Simulation summary

DFT-r2SCAN run on ScInGa2O6 (scandium indium gallium oxide) (space group R3), under biaxial strain of +1.5% in the (0001) plane finished: electron band mass = 0.30 m0
DFT-r2SCAN run on HfZr3S8 (space group I-42m) finished: electron band mass = 0.33 m0
PBE+SOC run on InS (indium sulfide), ultrathin sheet finished: electron band mass = 0.24 m0
DFT (LDA) run on Cs2Pb2ClBr5 (space group Fmm2), under biaxial strain of -0.8% in the (010) plane finished: electron band mass = 0.22 m0
DFT (LDA) run on GeSi2 (space group P3m1), +1% axial strain in the [0001] direction finished: electron band mass = 0.26 m0
DFT-PBEsol run on Be2YN2Cl (space group P-6m2), +0.8% biaxial strain in the (0001) plane finished: electron band mass = 1.04 m0
PBE+D3(BJ) run on HfPtS4 (hafnium platinum sulfide) (space group P2/m), -3% axial strain in the [001] direction finished: electron band mass = 0.44 m0
GLLB-SC run on GeSi7C8 (space group P3m1) finished: electron band mass = 0.36 m0
DFT-PBEsol run on La2YAlO6 (lanthanum yttrium aluminum oxide) (space group P4/mmm) finished: electron band mass = 0.63 m0
DFT-PBEsol run on SiO2 (space group P6222), -3% biaxial strain in the (0001) plane finished: electron band mass = 0.52 m0 [experiment: SiO2 (amorphous): electron mass = 0.5 m_e (film, tunnelling effective mass, thermally grown thin oxide, Fowler-Nordheim tunnelling)]
DFT (LDA) run on Sn3PO4F3 (space group R3) (remark: doubtful) finished: electron band mass = 0.95 m0
GLLB-SC run on tetragonal CaTiO3 perovskite, -3% strain along the [110] axis, no transverse cell relaxation (remark: doubtful) finished: electron band mass = 0.99 m0